Simulation summary

| crystal | system | theory | remark | F 1s BE (vs. E_vac of the adsorbate-free surface, one-point calibration to experiment) [eV] |
|---|---|---|---|---|
| hydroxylated (-111) surface of monoclinic HfO2 (2.3 terminal OH/nm², 2.3 bridging OH/nm², 2.3 H2O/nm²) | F atom (in C4F5; bonded to C; F-C 1.31 Å; one of 2 alike) of reacted hexafluorobutadiene (split into F (on Hf) and C4F5 (on O)), coverage 0.76 per nm² | PBEsol ΔSCF on r2SCAN+rVV10 geometries | its lab check passed, but had no case like this; other products may be lower | 692.97 |
| fluorinated wurtzite-phase ZnO(10-10) carrying 11.9 F/nm² | surface F atom (bonded to Zn, and to Ta of the adsorbate; 1.0 Å below the adsorbate-free surface's top heavy atom) beside reacted TaCl5 (split into Cl4Ta (on F, O and Zn) and Cl (on Zn)), coverage 0.75 per nm² | HSE06 ΔSCF on r2SCAN+rVV10 geometries | its lab check passed, but had no case like this; the surface is metastable, as it has a lower form; other products may be lower | 692.12 |
| α-quartz SiO2(10-10) carrying 7.6 nm⁻² of vicinal silanols | F atom (in F5W; bonded to W; accepting an H bond from O; one of 5 alike) of the adsorbed product of the step O-H* + WF6 → O-WF5* + HF, coverage 0.76 per nm² | r2SCAN ΔSCF on r2SCAN+rVV10 geometries | its lab check passed, but had no case like this; the product may have lower forms | 692.13 |